DFT results

With HSE06 hybrid DFT, we obtain for La6GdSe8 (lanthanum gadolinium selenide) (space group #225) (remark: without LO-TO splitting) a highest Γ-point phonon frequency of 185 1/cm.